DFT results

an N dangling bond (backed by three Ga) with added H near the interface of Si3N4 on the polar faces of GaN, 1.0 Å into the GaN from interface 2, the N face, (000-1), of GaN against Si3N4 / HISS (remark: one site in one model; a lower structure may be missing; not checked against measurements) / energy required to remove the H atom to a free neutral atom at fixed defect charge 0 4.83 eV / E_bind(H) (relative to the isolated atom, ε_F at the VBM of GaN, positive if exothermic) 4.83 eV / hydrogen binding energy referenced to the isolated atom (Fermi energy at the center of the GaN bandgap, positive if favorable) 4.58 eV / binding energy relative to an isolated H atom with the Fermi level at the conduction band minimum of GaN (positive = bound) 2.55 eV